DFT results

According to r²SCAN, BiReO4 (Cmcm, no. 63) has a Bi 6s projected DOS at the Fermi level (states/eV per Bi atom) of 0.001, a Bi 6p projected DOS at the Fermi level (states/eV per Bi atom) of 0.059, a Re 5d projected DOS at the Fermi level (states/eV per Re atom) of 0.63 and an O 2p projected DOS at the Fermi level (states/eV per O atom) of 0.070.

At the r²SCAN level, Ba8PdPtAu2 (P2/m, no. 10) shows a Ba 5d projected DOS at the Fermi level (states/eV per Ba atom) of 0.55, a Pd 4d projected DOS at the Fermi level (states/eV per Pd atom) of 0.041, a Pt 5d projected DOS at the Fermi level (states/eV per Pt atom) of 0.044 and an Au 5d projected DOS at the Fermi level (states/eV per Au atom) of 0.016.

According to r²SCAN, Ti2V2Mo3 (C2/m, no. 12) has a Ti 3d projected DOS at the Fermi level (states/eV per Ti atom) of 0.86, a V 3d projected DOS at the Fermi level (states/eV per V atom) of 1.03 and a Mo 4d projected DOS at the Fermi level (states/eV per Mo atom) of 0.56.

At the r²SCAN level, Sr2Au3ZnGe4 (P-4m2, no. 115) shows a Sr 4d projected DOS at the Fermi level (states/eV per Sr atom) of 0.25, an Au 5d projected DOS at the Fermi level (states/eV per Au atom) of 0.12, a Zn 3d projected DOS at the Fermi level (states/eV per Zn atom) of 0.012, a Ge 4s projected DOS at the Fermi level (states/eV per Ge atom) of 0.056 and a Ge 4p projected DOS at the Fermi level (states/eV per Ge atom) of 0.46.

At the r²SCAN level, AuGeSiP3 (Cm, no. 8) shows an Au 5d projected DOS at the Fermi level (states/eV per Au atom) of 0.051, a Ge 4s projected DOS at the Fermi level (states/eV per Ge atom) of 0.029, a Ge 4p projected DOS at the Fermi level (states/eV per Ge atom) of 0.040, a Si 3p projected DOS at the Fermi level (states/eV per Si atom) of 0.084 and a P 3p projected DOS at the Fermi level (states/eV per P atom) of 0.089.

According to r²SCAN, AgAu4Zn (C2/m, no. 12) has an Ag 4d projected DOS at the Fermi level (states/eV per Ag atom) of 0.045, an Au 5d projected DOS at the Fermi level (states/eV per Au atom) of 0.079 and a Zn 3d projected DOS at the Fermi level (states/eV per Zn atom) of 0.005.

At the r²SCAN level, ScFeRh2 (P4/mmm, no. 123) shows a Sc 3d projected DOS at the Fermi level (states/eV per Sc atom) of 0.16, a Fe 3d projected DOS at the Fermi level (states/eV per Fe atom) of 0.46 and a Rh 4d projected DOS at the Fermi level (states/eV per Rh atom) of 0.35.

At the r²SCAN level, Sc6MgAl (P4/mmm) shows a Sc 3d projected DOS at the Fermi level (states/eV per Sc atom) of 1.14 and an Al 3p projected DOS at the Fermi level (states/eV per Al atom) of 0.19.